Computed values

A gallium–zirconium defect pair (Ga(Al)–Zr(Al)) in wurtzite AlN (P6_3mc) (charge 0, spin 1/2, about Cs symmetry, nucleus: Al with 4 N at 1.87 to 1.92 Å, 3.0 Å from the atom with the most spin) was studied in DD-PBE0 on HSE06 geometries (remark: the isotropic part lacks core polarization), where its ²⁷Al Fermi contact coupling A_iso equals 26.1 MHz and its b(²⁷Al) = (A∥ − A_iso)/2 equals 0.41 MHz.